DFT results

rev-vdW-DF2//r2SCAN+rVV10 gives the etch step (*O)3SiF + HF(g) → (*O)2SiF2 + *OH (HF breaking the Si-O back bond, with a neighbouring group of the surface as the proton's relay) on amorphous SiO2 with a free OH density of 1.4 nm⁻² (at the silicon atom that originally has one 1.58 Å Si-F bond and 1.62, 1.64 and 1.66 Å Si-O bonds, losing the 1.62 Å bond, 1.45 nm² per cell) (remark: r2SCAN+rVV10 missed its lab check on barriers; one patch of a glass that a learned potential made; one site of one small amorphous model; the surface is metastable, as it has a lower form) an activation barrier relative to the adsorbed reactants of 1.59 eV, a transition-state energy relative to the separated reactants of 1.21 eV and an Ea (reverse) of 2.20 eV.